Computed values

compound & system & theory & remark & result \\
\hline
clean amorphous HfO$_{2}$ & reaction MoO2Cl2 → MoO2Cl* + Cl* at a full inhibitor layer of aniline (bound by aniline → C6H6N* + H*; 1.7 per nm²), less one molecule per cell,, in-plane cell area 1.19 nm², pressure of the gas 10 Pa & transition-state theory on HSE06-D3(BJ)//r2SCAN+rVV10 & not checked against measurements; an upper limit; one patch of a glass that a learned potential made; the reference layer relaxed to a lower form; with estimated vibrations & log10 of the net rate per site in s⁻¹ at 250 °C, for this reaction in the absence of competing ones 4.2; log10 of the net rate per site in s⁻¹ at 400 °C, for this reaction in the absence of competing ones 4.2; log10 of the net rate per site in s⁻¹ at 550 °C, for this reaction in the absence of competing ones 4.0 \\
TiN(111) terminated by a full O overlayer where the next N plane would sit, with one H per three O & reaction Ru(C6H6)(chd) → C12H13Ru* + H* (by C-H scission; Ru(C6H6)(chd) = (benzene)(1,3-cyclohexadiene)ruthenium), in-plane cell area 0.93 nm², pressure of the gas 10 Pa & transition-state theory on rev-vdW-DF2//r2SCAN+rVV10 & this method missed its lab check on sticking probabilities; a higher saddle may lie on the way; a structure isn't fully relaxed; other bonds change too; with estimated vibrations & log10 of the forward rate constant from the adsorbed state (s⁻¹) at 250 °C -13.2 \\
bare Ru(0001) & reaction MoO2Cl2 → MoOCl2* + O* at a full inhibitor layer of butanal (bound by butanal → C4H7O* + ½ H2; 3.8 per nm²), 1.57 nm² cell, gas at 10 Pa & transition-state theory on r2SCAN+rVV10 & not checked against measurements; a higher saddle may lie on the way; an unconfirmed saddle; the inhibitors move aside, over an unknown barrier; with estimated vibrations & log10 of the forward prefactor in s⁻¹ at 400 °C, with the adsorbed state as the initial state 13.2; log10 of the forward rate constant from the adsorbed state (s⁻¹) at 400 °C 10.0 \\
α-cristobalite SiO$_{2}$(101) (Si-H coverage 4.9 nm⁻²) & reaction HfCp(NMe2)3 → Hf(C5H5)(NMe2)2* + NMe2* (opening one of the surface's Si-O bonds; HfCp(NMe2)3 = (cyclopentadienyl)tris(dimethylamido)hafnium), in-plane cell area 1.63 nm², pressure of the gas 10 Pa & transition-state theory on HSE06-D3(BJ)//r2SCAN+rVV10 & r2SCAN+rVV10 missed its lab check on sticking probabilities; a lower path may exist; with estimated vibrations & log10 of the net rate per site in s⁻¹ at 150 °C, for this reaction in the absence of competing ones -31.3; log10 of the net rate per site in s⁻¹ at 250 °C, for this reaction in the absence of competing ones -26.2; log10 of the net rate per site in s⁻¹ at 350 °C, for this reaction in the absence of competing ones -22.7; log10 of the net rate per site in s⁻¹ at 450 °C, for this reaction in the absence of competing ones -20.2 \\